Cs2Sb2Zr [#72], 121Sb Mössbauer spectroscopy | r2SCAN+rVV10 | Sb isomer shift δ (vs. InSb): 0.79 mm/s | Sb quadrupole coupling constant: -6.48 mm/s | principal EFG component Vzz at the Sb site: 14.8 ×10²¹ V/m² | η of the EFG at Sb: 0.25
InNi2Sc3 [#123] | DFT (r2SCAN) | mean imaginary part of the interband dielectric function from 800 to 2500 nm: 15